Calculated properties

trigonal Li<sub>3</sub>LaP<sub>2</sub> (P-3m1)
functional: r2SCAN
energy above hull: 0.0 meV/atom
cohesive energy: 3.73 eV/atom
density: 3.43 g/cm³

Ba6Ga2NF (Fm-3m)
functional: r2SCAN+rVV10
field gradient Vzz (Ba): -10.6 ×10²¹ V/m²
field gradient's asymmetry (Ba): 0.00
quadrupole coupling size (Ba): 60.6 MHz
highest NQR line (Ba): 30.3 MHz
field gradient Vzz (Ga): 0.00 ×10²¹ V/m²
field gradient Vzz (N): 0.00 ×10²¹ V/m²

CsErGeSe3 (P21/m)
functional: HSE06
remark: 4f levels left out
calculated band gap: 1.53 eV

Hf3Rh2Sn3 (P-62m)
functional: r2SCAN
nearest neighbours (Hf–Rh): 2.82 Å
nearest neighbours (Rh–Sn): 2.84 Å

tetragonal Ir<sub>8</sub>Cu (I4/mmm)
functional: r2SCAN
reflectance (450 nm): 73 %
reflectance (550 nm): 75 %
reflectance (633 nm): 76 %
reflectance (650 nm): 76 %

orthorhombic YCu<sub>3</sub>Zn<sub>2</sub> (Cmmm)
functional: r2SCAN
reflectance (450 nm): 44 %
reflectance (550 nm): 70 %
reflectance (633 nm): 79 %
reflectance (650 nm): 79 %

Hf2N2Se (Immm)
functional: r2SCAN
distance to the next valence band: 0.00 eV

rhombohedral Y2Fe17 (R-3m)
functional: r2SCAN
elastic constant (C11): 231 GPa
elastic constant (C12): 90.3 GPa
elastic constant (C13): 92.2 GPa
elastic constant (C33): 233 GPa
elastic constant (C44): 77.5 GPa
elastic constant (C14): -4.2 GPa

triclinic C<sub>24</sub>H<sub>28</sub>N<sub>2</sub> (P-1)
functional: r2SCAN+rVV10
field gradient Vzz (N): -13.4 ×10²¹ V/m²
field gradient's asymmetry (N): 0.04
quadrupole coupling size (N): 6.63 MHz
highest NQR line (N): 5.04 MHz

monoclinic MnGa<sub>4</sub>O<sub>8</sub> (C2/m)
functional: r2SCAN+U
bulk over shear modulus: 2.10
longitudinal sound speed: 7.09 km/s
transverse sound speed: 3.83 km/s
mean sound speed: 4.27 km/s
Debye temperature: 574 K
minimum lattice thermal conductivity: 1.7 W/(m K)

triclinic C<sub>19</sub>H<sub>12</sub>BrN<sub>3</sub>O<sub>2</sub> (P-1)
functional: r2SCAN+rVV10
electrons per atom (filled shells, C 2p): 2.8
band centre from the valence band top (filled shells, C 2p): -5.25 eV
electrons per atom (filled shells, H 1s): 0.7
band centre from the valence band top (filled shells, H 1s): -6.25 eV
electrons per atom (filled shells, O 2p): 4.4
band centre from the valence band top (filled shells, O 2p): -4.33 eV

orthorhombic Cs<sub>2</sub>CoS<sub>2</sub> (Ibam)
functional: r2SCAN+rVV10
shear modulus: 6.8 GPa
Young's modulus: 18.7 GPa
Poisson ratio: 0.38
density: 4.21 g/cm³
hydrostatic bulk modulus: 25.4 GPa
universal anisotropy index: 13